Computed values

Within BLYP, SrIr2In2 (space group I4/mmm) is found to have a V/N of 24.1 Å^3/atom.